1. germanium (space group Fd-3m, No. 227), substitutional Zn on the Ge site at a perfect screw dislocation, Burgers vector 1/2⟨110⟩, line along ⟨110⟩, core structure: glide set, reconstructed with a double period, one defect per 16.1 Å of line: r2SCAN (remark: this method missed its lab check in Si; the clean dislocation would itself be charged) defect–dislocation interaction energy at defect charge q = -2, with attraction counted as positive 0.39 eV